Simulation summary

HISS gives interstitial O atom in the vicinity of the a-Al2O3/a-InGa3Zn2O8 interface (amorphous Al2O3 layer, 2.9 Å away from interface 2, bonded to 2 oxygen when the charge is +2 and to 3 aluminum when it is -2) (remark: one site in one model; a metastable level in HSE06; the glass itself may hold the carrier; the same calculation in HSE06 missed its lab check) a 0/-1 CTL referenced to the VBM of amorphous InGa3Zn2O8 of 2.99 eV.
HISS gives interstitial H near the interface of amorphous HfO2 on amorphous InGa3Zn2O8 (3.3 Å into the amorphous InGa3Zn2O8 from interface 2, bonded to 1 O at charge +1, bonded to 1 O at charge -1) (remark: one site in one model; a metastable level in HSE06; the glass itself may hold the carrier; includes a wider rearrangement of the stack; the H stays a proton, with its electrons on the stack's own atoms; not converged with the cell's size; a charge may be bound only by the small cell; the same calculation in HSE06 missed its lab check) a 0/-1 CTL referenced to the VBM of amorphous InGa3Zn2O8 of 3.65 eV.